As measured, unstrained O2Ti (anatase, I41/amd) has an electron mass of 1 m_e (smallest effective mass, slightly oxygen-deficient).
Q: What does DFT-r2SCAN give for anatase (O2Ti) ([001]–[100] shear strain: +3.38%)?
A: The electron effective mass is 0.63 m₀.

Task: estimate the DFT-PBEsol result for monoclinic PRbTl in C2/m, no. 12.
Answer: Hill-averaged shear modulus G_H 17.00 GPa, Hill-averaged Young's modulus 41.82 GPa, Voigt-Reuss-Hill Poisson ratio ν_VRH 0.230, longitudinal wave speed c_L in a polycrystal 2.825 km s⁻¹, transverse wave speed c_T in a polycrystalline solid 1.673 km s⁻¹ and θ_D from the mean sound velocity 179.1 K

Q: What does DFT (LDA) give for monoclinic Cu2Se3Si in Cm, no. 8 (ordered, space group Cm)?
A: The DOS within ~0.4 eV of E_F is 0.290 states/eV per atom.

Q: What does DFT-PBEsol give for SnSi3O8 in C2 (+4.5% biaxial strain in the (001) plane)?
A: The lattice constant a is 7.544 Å, the D_calc is 2.695 g/cm^3, the avg. NN distance r_NN is 1.652 Å, the minimum first-shell coordination distance d_min of O is 1.620 Å and the maximum first-shell bond length around oxygen is 1.636 Å.

Q: What does DFT-r2SCAN give for Sr3GeO in Pnma (+2.4% uniaxial strain along [010])?
A: The E_strain is 3.795 meV/atom and the uniaxial tensile stress (negative in compression) is 1.963 GPa.

Task: estimate the OFR2 result for triclinic C8CrTa4WZr2 in P-1, no. 2 (under biaxial strain of +3% in the (001) plane, other dimensions fixed).
Answer: calculated band-gap energy 0.00 eV

Q: What does PBEsol+DMFT give for trigonal MnN2Se2 in P-3m1, no. 164?
A: The long-time d-shell moment in the paramagnet (maximum over sites) is 3.319 μB and the largest unscreened (instantaneous) d-shell local moment is 3.544 μB.

Q: What does SevenNet-0 (machine-learned potential) give for hexagonal CdFGeKO3 in P-6m2, no. 187?
A: The minimum optical phonon frequency ω_min at the Γ point (imaginary modes negative) is -275.2 1/cm.

Q: What does DFT-r2SCAN give for orthorhombic CaN2Zr in Imma, no. 74?
A: The calculated band-gap energy is 0.00 eV.

Task: estimate the DFT-PBEsol result for monoclinic Fe2Pt in C2/m, no. 12.
Answer: max. atomic spin moment m_s 2.809 μB

Q: What does DFT-PBEsol give for monoclinic MgSe2Zn in Cm, no. 8 (ordered, space group Pm)?
A: The mean atomic volume is 24.3 Å^3/atom.

Q: What does WC give for tetragonal CuKPS4 in I-4, no. 82 (remark: doubtful: the run may have ended in a false, metastable or unconverged electronic or spin state)?
A: The max. atomic spin moment m_s is 0.000 μB.

Q: What does DFT-PBEsol give for hexagonal In2IrMg4Pt in P-6m2, no. 187?
A: The minimum optical phonon frequency ω_min at the Γ point (imaginary modes negative) is 53.91 1/cm.

Q: What does DFT-HSE06 give for LiBa4Bi3O12 in Im-3m (on the lattice of LiBa4Ta3O12)?
A: The avg. NN distance r_NN is 2.194 Å and the average distance from the Bi site to its 6 nearest neighbors is 2.029 Å.

Q: What does DFT-HSE06 give for L12 AgPt3 (+1% [110] uniaxial strain) (remark: doubtful)?
A: The DOS within ~0.2 eV of E_F is 0.548 states/eV per atom.

Task: estimate the DFT-PBEsol result for monoclinic Co2Fe3Ti2 in Cm, no. 8 (remark: doubtful).
Answer: formation enthalpy -0.12 eV per atom